{"formula": "Y3Sb2Te", "sg": "P-3m1", "xc": "DFT (r2SCAN)", "magnetic moment per atom [μB/atom]": 0.0}